Computed values

Compound & Case & Functional & Remark & min. Mo-Mo bond distance [angstrom] & Length of the longest molybdenum–molybdenum bond [angstrom] & Interatomic distance of the Mo-C bond (substrate to adsorbate) [angstrom] \\
\hline
bare Mo(110) & surface Mo atom (bonded to 10 Mo, and to C of the adsorbate; level with the adsorbate-free surface's top heavy atom; one of 3 alike) beside intact adsorbed Mo(C6H6)2, coverage 0.89 per nm² & r²SCAN+rVV10 & partly dissociated, with a bond stretched by over 18% & 2.64 & 3.19 & 2.46 \\